{"compound": "monoclinic GaAlInB2N5", "space_group": "Cm", "method": "MACE-MPA-0 (machine-learned potential)", "remark": "doubtful: the cell and its end members may not have kept one structure", "mixing enthalpy with respect to Cm GaAl2B2N5 and Cm GaIn2B2N5 [meV per atom]": 23.29}